Compound, Symmetry, System, Functional, Remark, Result
niobium aluminum nitride (NbAlN₂), No. 156, with the lattice vectors of WAlN₂, WC, -, density of states within about 0.2 eV of the Fermi level 0.547 states/eV per atom; mean Fermi velocity 2.441 10⁵ m/s
WCoPtNi, Pmmm, on the lattice of FeCoPtNi, optB88-vdW, -, density of states within about 0.2 eV of the Fermi level 1.231 states/eV per atom; largest spin moment on one atom 0.000 μB
TaCo2Ag, P4/mmm, -, MS2, doubtful, density of states within about 0.2 eV of the Fermi level 0.181 states/eV per atom
GeSi₅Sn₂, No. 156, uniaxially strained by -1% along [11-20], PBE, -, density of states within about 0.2 eV of the Fermi level 0.065 states/eV per atom
C15 HfV₂, No. 227, -, LDA, -, density of states within about 0.2 eV of the Fermi level 1.873 states/eV per atom
Co3Ge2S2, R-3m, +2.4% uniaxial strain along [0001], PBE, -, density of states within about 0.2 eV of the Fermi level 0.676 states/eV per atom
CrGe₂Si₂W, No. 38, -2% biaxial strain parallel to (100), LDA, doubtful, density of states within about 0.2 eV of the Fermi level 0.140 states/eV per atom
cadmium manganese telluride (CdMnTe₂), No. 123, -, PBEsol, not the ground state, density of states within about 0.2 eV of the Fermi level 0.334 states/eV per atom; mean Fermi velocity 6.061 10⁵ m/s; spin polarisation near the Fermi level 18.10 %; largest spin moment on one atom 4.096 μB
Al2PSb, P4/mmm, -, PBEsol, -, density of states within about 0.2 eV of the Fermi level 0.510 states/eV per atom
barium copper selenide (Ba₂CuSe₃), No. 174, pressure: 4.5 GPa, LDA, "doubtful: the average over energy may be far from the value at the Fermi level itself, and can even change the other way", density of states within about 0.2 eV of the Fermi level 0.948 states/eV per atom
chromium molybdenum nitride (CrMoN₂), No. 123, -, PBE, doubtful, density of states within about 0.2 eV of the Fermi level 0.739 states/eV per atom; mean Fermi velocity 3.531 10⁵ m/s; spin polarisation near the Fermi level 4.27 %; largest spin moment on one atom 2.441 μB
yttrium scandium nitride (YSc₄N₅), No. 139, -, PBEsol, -, density of states within about 0.2 eV of the Fermi level 0.029 states/eV per atom; shear modulus (Hill average) 152.8 GPa; Young's modulus (Hill average) 365.0 GPa; elastic constant C11 401.9 GPa; elastic constant C12 93.57 GPa; elastic constant C13 98.52 GPa
Ta2Nb3As5, C2/m, at 6 GPa, WC, -, density of states within about 0.2 eV of the Fermi level 0.576 states/eV per atom
MoSi2-type AlAu₂, -, -, r2SCAN, -, density of states within about 0.2 eV of the Fermi level 0.222 states/eV per atom; mean Fermi velocity 12.37 10⁵ m/s
intermetallic La₂ScV, No. 25, -, PBE+rVV10L, -, density of states within about 0.2 eV of the Fermi level 1.197 states/eV per atom; mean Fermi velocity 2.293 10⁵ m/s; spin polarisation near the Fermi level -14.82 %; largest spin moment on one atom 1.995 μB
intermetallic Nb₂AgCu, No. 99, -, PBE, -, density of states within about 0.2 eV of the Fermi level 0.871 states/eV per atom; mean Fermi velocity 3.506 10⁵ m/s
L12 Pt3Sn, Pm-3m, "-2.25% biaxial strain in the (110) plane, other dimensions held", PBE, -, density of states within about 0.2 eV of the Fermi level 0.286 states/eV per atom; mean Fermi velocity 3.254 10⁵ m/s
TiRh, P4/nmm, -, optB88-vdW, -, density of states within about 0.2 eV of the Fermi level 1.121 states/eV per atom; mean Fermi velocity 3.091 10⁵ m/s
tantalum zirconium niobium nitride (Ta₃Zr₂NbN₃), No. 8, +1.5% biaxial strain parallel to (001), PBE, -, density of states within about 0.2 eV of the Fermi level 0.348 states/eV per atom
intermetallic LaNi₂, No. 227, with the lattice vectors of ZrNi₂, PBEsol, -, density of states within about 0.2 eV of the Fermi level 0.576 states/eV per atom; largest spin moment on one atom 0.000 μB
LiPbTiH6, F-43m, -, PBE, -, density of states within about 0.2 eV of the Fermi level 0.417 states/eV per atom; spin polarisation near the Fermi level 57.53 %; largest spin moment on one atom 0.236 μB
vanadium tungsten oxide (VWO₅), No. 107, with the lattice vectors of SnWO₅, PBEsol, -, density of states within about 0.2 eV of the Fermi level 0.385 states/eV per atom; spin polarisation near the Fermi level 56.54 %; largest spin moment on one atom 0.783 μB
intermetallic AgCu₃In₂, No. 38, -, PBEsol, -, density of states within about 0.2 eV of the Fermi level 0.249 states/eV per atom
AsCu₂GeP, No. 99, with the lattice vectors of Cu₂PbPAs, LDA, doubtful, density of states within about 0.2 eV of the Fermi level 0.472 states/eV per atom